Simulation summary

* amorphous In-Ga-Zn-O (In:Ga:Zn = 5:1:6), Zn atom (with a share of the trapped electrons; neighbours O at 1.93, 2.03 and 2.08 Å; nearest metal In at 2.59 Å; 4.19 Å from the defect) at interstitial H (charge -1; as a hydroxyl; nearest metals In at 2.6 Å, Zn at 2.6 Å, In at 2.7 Å, Zn at 2.7 Å and In at 2.8 Å): LAK ΔSCF on r2SCAN geometries (remark: not checked against measurements; a learned potential made the glass; the structure isn't a minimum in HSE06; it may ionize in a larger cell; metals trap two of the electrons, and in HSE06 such forms are almost never as stable as charge +1; without the cell's charged background, about 0.2 eV higher per unit of positive charge) ΔEB(Zn 2p) with respect to the pristine-film Zn average 0.06 eV
* CH3NH2(a) → CH3NH(a) + H(a) on the Co(0001) facet: harmonic transition-state theory on rev-vdW-DF2 (remark: this method missed its lab check on barriers) log10(kf/s⁻¹) at 200 °C 3.0, log10(kf/s⁻¹) at 300 °C 4.7, log10(kf/s⁻¹) at 400 °C 6.0, log10 of the reverse rate constant in s⁻¹ at 300 °C, per site at unit coverages 3.4, log10 of the reaction probability per gas-surface collision at 300 °C -3.1
* isolated slab with 8 metal-atom layers built from bulk ferroelectric Pca21 Hf0.5Zr0.5O2 in the (011) orientation, alternating hafnium and zirconium planes, polar c axis, oxygen replaced with fluorine in a 1:2 ratio, 1 O replaced for every 37 Å² of each face, faces designated by the polarization as cut: one-shot HSE06 on r2SCAN+rVV10 orbitals and geometries (remark: not checked against measurements) E(parent bulk) − E(monoclinic P21/c bulk) 66.1 meV per cation
* gaseous MgMe(OH), name: hydroxo(methyl)magnesium: ωB97M-V without VV10//ωB97X-D3(BJ) μ 0.10 D
* ZrB2 (P6/mmm), slip by 1/3[2-1-10] on (01-11), between atomic planes 1.45 Å apart: LDA on r2SCAN geometries (remark: not checked against measurements) unstable SFE with out-of-plane relaxation only 4441 mJ/m²
* clean Cu(111), reaction HfCp(NMe2)3 → Hf(C5H5)(NMe2)2* + NMe2* (HfCp(NMe2)3 = (cyclopentadienyl)tris(dimethylamido)hafnium) at a full inhibitor layer of butyl(dimethylamino)dimethylsilane (bound by SiMe2(nBu)(NMe2) → SiC8H20N* + ½ H2; 1.3 per nm²), slab cell with a surface area of 1.48 nm²: optB88-vdW//r2SCAN+rVV10 (remark: not checked against measurements; the inhibitors move aside, over an unknown barrier) ETS relative to the separated reactants 0.65 eV, activation energy from the adsorbed state 1.80 eV, shift of the transition-state energy by the inhibitor, inhibited less uninhibited surface, each at its best site 1.05 eV, reaction energy to the adsorbed products, relative to the separated reactants 0.53 eV
* dissociation of InHI into InI and H in the gas phase: CCSD(T)//ωB97X-D3(BJ) (remark: not checked against measurements) bond cleavage energy at 0 K 0.82 eV
* a-InGaZnO4 surface, OH coverage 6.9 nm⁻², reaction O-TaCl4* + H2O → O-TaCl3(OH)* + HCl (co-reactant's ligand exchange; following O-H* + TaCl5 → O-TaCl4* + HCl; the grafted Ta is bonded to one O and one OH of the surface), lateral cell area of 1.16 nm²: rev-vdW-DF2//r2SCAN+rVV10 (remark: not checked against measurements; one patch of a glass that a learned potential made) reaction energy with both reactants and products at infinite separation 0.12 eV, reaction energy from separated reactants to adsorbed products, before desorption -0.30 eV, E_des of the gaseous product 0.41 eV
* gas-phase dissociation Zn(iBu)⁻ → Zn + iBu⁻: ωB97M-V//ωB97X-D3(BJ) (remark: not checked against measurements) D(0 K) 1.23 eV
* reaction Ru(cymene)(chd)* → Ru(cyclo[CH2CHCHCHCHCH])(cymene)* + H* on Ru(0001), chd: 1,3-cyclohexadiene, cymene: p-cymene: RPBE//rev-vdW-DF2 (remark: the reactant is unbound in this method, so this means little) activation barrier relative to the adsorbed reactant 0.16 eV
* monoclinic (P21/c) HfO2 with Yb on 18.8% of the cation sites and compensating vacancies on 4.69% of the O sites, stress-free, one quasi-random Hf26Yb6O61 cell: DFT (PBEsol) (remark: not checked against measurements) direction-averaged optical permittivity 4.73
* ZrSi2 (Cmcm), Si vacancy: r2SCAN meta-GGA (remark: not checked against measurements) migration volume ΔVm (∥ a) 3.5 Å^3, Vineyard attempt frequency along a 34 THz, imaginary mode frequency at the transition state (absolute value), hop along a 4.3 THz
* amorphous Ga2O3, O atom (bonded to 3 Ga; 3.04 Å from the defect) at an O vacancy holding one H (charge +1; as H on metal; the missing O was bonded to 3 Ga; nearest metals Ga at 1.8 Å, Ga at 1.9 Å, Ga at 2.4 Å, Ga at 3.3 Å and Ga at 3.6 Å): LAK on r2SCAN geometries (remark: such values missed their lab check; a learned potential made the glass) C_Q(¹⁷O) 5.79 MHz
* electron ionization of gaseous NiS with loss of a neutral sulfur atom to leave Ni⁺ + 2e⁻: CCSD(T)//ωB97X-D3(BJ) (remark: not checked against measurements; a large triples correction) thermochemical reaction threshold ΔE(0 K) 11.06 eV
* gas-phase dissociative ionization e⁻ + GaMe(OEt) → GaMe⁺ + OEt + 2 e⁻: CCSD(T)//ωB97X-D3(BJ) (remark: not checked against measurements; a structure keeps a stray imaginary mode) thermochemical reaction threshold ΔE(0 K) 10.23 eV
* pristine InP(110) after adsorption of 2.0 HBr/nm², reaction HBr(g) → HBr(surface, split or whole), A = 1.47 nm² per surface cell: r2SCAN+rVV10 (remark: this method missed its lab check on metals) mean energy of reaction for building up this coverage from zero -1.87 eV, mean energy change of the reaction on going from 0.7 nm⁻² to this coverage -1.94 eV
* WC-type zirconium monotelluride: PBEsol + Boltzmann transport with electron-phonon scattering (remark: the same calculation in r2SCAN missed its lab check; its Fermi surface is small, so slight doping could change this greatly; may not be converged) a-axis phonon-limited resistivity at 295 K 45.7 micro-ohm cm, electrical resistivity due to phonon scattering at 295 K, current along c 29.2 micro-ohm cm, resistivity due to phonon scattering at T = 295 K (1/σ_avg, with σ averaged over directions) 38.4 micro-ohm cm, electron mean free path λ at 295 K, from the ρλ product and the phonon-limited resistivity 54.4 nm
* Pd3Ca2Sb4 (I4/mmm, no. 139), cell and coordinates from the r²SCAN meta-GGA: HSE06 + Boltzmann transport with a constant relaxation time (remark: the same calculation in r2SCAN missed its lab check on Hall coefficients for a constant mean free path; a component's sign depends on the scattering that is assumed; may not be converged; so anisotropic that a polycrystal's value can lie far from the mean) ordinary RH (B ∥ a, B → 0, 295 K) 1.07 ×10⁻¹⁰ m³/C, 295 K low-field ordinary Hall coefficient (B along c, electrons negative, holes positive) -3.12 ×10⁻¹⁰ m³/C, orientation-averaged normal Hall coefficient at 295 K (low field, negative for n-type conduction) -0.322 ×10⁻¹⁰ m³/C
* hydroxyl-covered monoclinic HfO2(-111) with OH densities of 2.3 nm⁻² (terminal) and 2.3 nm⁻² (bridging), C atom (in C2H5S; bonded to 3 H and C) of the adsorbed product of the step OH* + EtSH → SEt* + H2O, surface coverage 0.76 nm⁻²: r2SCAN+rVV10 (remark: the product may have lower forms) bond distance R(C–H) 1.09 Å, r(C-C) 1.52 Å, height along the surface normal, measured from the adsorbate-free slab's topmost heavy atom 1.4 Å
* the reaction cyclo[CCCHCHCHCH]* → CCHCHCHCHC* on Mo(110): rev-vdW-DF2 carbon–carbon distance in the transition structure (bond being broken) 1.96 Å, magnitude of the imaginary frequency at the transition state in the rigid-slab approximation 344 cm⁻¹, net QTAIM charge on the adsorbate in the transition state -1.68 e, zero-point energy contribution to the forward activation barrier -0.11 eV
* HfO2 on Si(001) with an interfacial SiO2 layer, O atom (bonded to 2 Si at 1.64 Å with an angle of 149°; 1.6 Å from the defect's centre; at the Si/SiO2 interface at the channel's lower face) at a Si dangling bond (backed by two Si and one O) (charge 0; spin moment 1 μB; 0.5 Å into the Si from the Si/SiO2 interface at the channel's lower face) in a stack: r2SCAN ΔSCF on HSE06 geometries (remark: atoms' shifts narrowly missed their lab check; one small model of the interface; the mean of any spin-split line) O 1s XPS peak shift on the binding-energy scale, measured from the mean position inside the defect-free amorphous SiO2 covering the top of the channel -1.26 eV
* gas-phase dissociation Ir(C4H6) → Ir + 1,3-C4H6, ligand: butadiene: PBE0-D3(BJ)//ωB97X-D3(BJ) (remark: not checked against measurements; includes a large, rough spin-orbit shift) bond cleavage energy at 0 K 2.26 eV
* Rh(111) with C at the transition state for inward diffusion, 1.8 carbon atoms nm⁻², on the path linking the energetically preferred surface and subsurface (to 2.15 Å depth) positions: rev-vdW-DF2 Δr_max (host atoms) 1.15 Å, host deformation energy 1.99 eV
* an adlayer of CH3CH(CH3)O on N/Ti-terminated TiN(100), 1.07 nm² cell: rev-vdW-DF2 (remark: not checked against measurements; a forced packing, past saturation) mean energy of formation per adspecies at a surface density of 7.5 nm⁻², relative to CH4(g), H2O(g) and H2(g) 2.05 eV
* the gas-phase reaction AlF3 + H2S → AlF2(SH) + HF: PBE0-D3(BJ) (remark: not checked against measurements; the saddle lies below the separated products; the barrier from the reactants' complex may be much higher) single-step enthalpy barrier at 298 K from separated reactants -13.9 kJ mol⁻¹, activation entropy ΔS‡ at 298 K and 1 bar, elementary step, referenced to the isolated reactants -139 J/(mol K)
* Cl occupying an Al site at the coincidence-site-lattice Σ3 (112)[1-10] symmetric tilt boundary in L1_2 Al3Sc, solute replacing Al at 1.1 Å from the GB plane, coverage of 1 atom per 1.64 nm²: r2SCAN meta-GGA (remark: not checked against measurements) segregation energy E_seg (zero: solute substituting in bulk Al3Sc, negative: bound) -1.10 eV
* cluster of 6 Ni atoms on Ti(0001), most stable three-dimensional or standing geometry: DFT (PBEsol) (remark: the program warned about an electronic state; the slab's magnetism may be an artefact) smallest Ni-Ni separation within the cluster 2.43 Å, shortest distance to a surface Ti atom 2.21 Å, Hirshfeld net spin population N↑ − N↓ of the cluster 0.0 μ_B, E_adh (vs. isolated cluster at its as-adsorbed geometry, positive if bound) 18.60 eV
* CHC on Mo/N-terminated β-Mo2N(001): r2SCAN+rVV10//rev-vdW-DF2 (remark: the same calculation in rev-vdW-DF2 missed its lab check) formation energy w.r.t. CH4(g) + H2(g) 2.37 eV
* aluminum nitride (AlN) (P63mc, no. 186), (10-10) inversion domain boundary with the IDB* structure, 3% tensile strain normal to the plane, including the work done against the constant normal stress, periodic repeat of 30 Å: HSE06 on r2SCAN geometries (remark: not checked against measurements) calculated band-gap shrinkage 0.061 eV, valence-band offset relative to the perfect crystal (positive when the edge is higher) 0.049 eV, CBM shift relative to the perfect crystal -0.013 eV, calculated bandgap of the fault-free crystal 5.234 eV
* dissociative attachment process e + NHCl2 → Cl + NHCl⁻ in the gas phase: PBE0-D3(BJ)//ωB97X-D3(BJ) (remark: not checked against measurements) thermochemical reaction threshold ΔE(0 K) 0.89 eV
* gaseous trimethoxo(pentamethylcyclopentadienyl)titanium (Ti(C5Me5)(OMe)3), O atom (bonded to C and Ti; one of 3 alike), isolated molecule: HSE06 ΔSCF on r2SCAN+rVV10 geometries O 1s XPS binding energy on the vacuum scale with single-line experimental calibration 536.16 eV, O 1s CLS relative to O coordinated to 2 H in an isolated H2O molecule -3.74 eV
* gas-phase reaction Sb(OtBu)3 + NH3 → Sb(NH2)(OtBu)2 + tBuOH: r2SCAN-D4//PBE0-D3(BJ) (remark: not checked against measurements) ΔH_298K for the reaction 37.6 kJ mol⁻¹